First-principles data

compound & symmetry & system & theory & remark & result \\
\hline
AsBrIn₂ & #187 & - & DFT-LDA & doubtful: the gap is so narrow that the bands may be inverted & direction-averaged hole mass mh (harmonic mean) 0.928 mₑ \\
Co₃Fe₃Pt₂ & #47 & - & r2SCAN meta-GGA & - & D(E) averaged from about 0.2 eV below to about 0.2 eV above EF 0.690 states/eV per atom; spin polarization P close to the Fermi level -61.24 %; maximum local spin moment 3.064 μ_B \\
SiSn & #40 & - & DFT (PBEsol) & doubtful & D(E) averaged from about 0.2 eV below to about 0.2 eV above EF 0.103 states/eV per atom \\
LiMn₄NaO₈ & #59 & - & PBE+U & - & E_form -1.99 eV atom⁻¹ \\
CoCuFe & #156 & - & DFT (PBEsol) & - & D(E) averaged from about 0.2 eV below to about 0.2 eV above EF 1.059 states/eV per atom; average band velocity magnitude at EF 2.671 10⁵ m/s; maximum local spin moment 2.023 μ_B \\
Ge₂N₄Si & #74 & relaxed from Imma structure 1 & DFT (PBE) & - & theoretical direct gap Eg,dir 2.389 eV \\
Sc4InN5 & Immm & -0.8% biaxial strain in the (010) plane & PET-OMat-S (machine-learned potential) & - & E_strain 1.848 meV/atom; average in-plane stress (σxx + σyy)/2 (tensile > 0) -3.181 GPa \\
3R-AlCuO₂ & - & under biaxial strain of -1.6% in the (0001) plane & PET-OMat-S (machine-learned potential) & - & E_strain 5.639 meV/atom; average in-plane stress (σxx + σyy)/2 (tensile > 0) -5.804 GPa \\